First-principles data

r²SCAN+rVV10 gives the reaction Si-O + HBr → Si-Br + H-O of one molecule with one Si-O bond in ordinary-density a-SiO₂ constructed with a bond-switching algorithm (state: before adding the molecule, site: one bond picked for low E_TS, r = 1.64 Å, attacked Si coordination: 4 O, leaving O coordination: 2 Si at 113° to the bond) (remark: the glass is a bond-switching model) a QTAIM charge of the attacked Si center of 3.25 e and a Bader effective charge of the departing O atom of -1.63 e.